Crystal & Space group & Method & Result \\
\hline
PdPt$_4$S$_8$ & R-3m, rhombohedral & r²SCAN & mean vibrational wavenumber of the Pd sublattice 87 cm^-1; mean vibrational wavenumber of the Pt sublattice 144 cm^-1; mean vibrational wavenumber of the S sublattice 277 cm^-1 \\
LiGeBO4 & I-4 & r²SCAN & mean vibrational wavenumber of the Li sublattice 392 cm^-1; mean vibrational wavenumber of the Ge sublattice 304 cm^-1; mean vibrational wavenumber of the B sublattice 839 cm^-1; mean vibrational wavenumber of the O sublattice 544 cm^-1 \\
CdGaSm & P-62m, hexagonal & r²SCAN & mean vibrational wavenumber of the Sm sublattice 100 cm^-1; mean vibrational wavenumber of the Cd sublattice 99 cm^-1; mean vibrational wavenumber of the Ga sublattice 142 cm^-1 \\
AsP$_2$Sb & Cm, monoclinic & r2SCAN+rVV10 & mean vibrational wavenumber of the Sb sublattice 114 cm^-1; mean vibrational wavenumber of the As sublattice 151 cm^-1; mean vibrational wavenumber of the P sublattice 273 cm^-1 \\
beta′-LiNiO$_4$P & - & r2SCAN+U & mean vibrational wavenumber of the Li sublattice 377 cm^-1; mean vibrational wavenumber of the Ni sublattice 215 cm^-1; mean vibrational wavenumber of the P sublattice 647 cm^-1; mean vibrational wavenumber of the O sublattice 524 cm^-1 \\
orthorhombic Cu$_2$GeS$_4$Zn & - & r²SCAN & mean vibrational wavenumber of the Cu sublattice 121 cm^-1; mean vibrational wavenumber of the Zn sublattice 144 cm^-1; mean vibrational wavenumber of the Ge sublattice 204 cm^-1; mean vibrational wavenumber of the S sublattice 278 cm^-1 \\
K2Co(CO3)2·4H2O & P21/c & r2SCAN+U+rVV10 & mean vibrational wavenumber of the K sublattice 129 cm^-1; mean vibrational wavenumber of the Co sublattice 202 cm^-1; mean vibrational wavenumber of the H sublattice 1683 cm^-1; mean vibrational wavenumber of the C sublattice 999 cm^-1; mean vibrational wavenumber of the O sublattice 462 cm^-1 \\
ordered W$_{0.75}$Mo$_{0.25}$Se$_{0.5}$S$_{1.5}$ & P3m1, trigonal & r2SCAN+rVV10 & mean vibrational wavenumber of the W sublattice 174 cm^-1; mean vibrational wavenumber of the Mo sublattice 242 cm^-1; mean vibrational wavenumber of the Se sublattice 209 cm^-1; mean vibrational wavenumber of the S sublattice 328 cm^-1 \\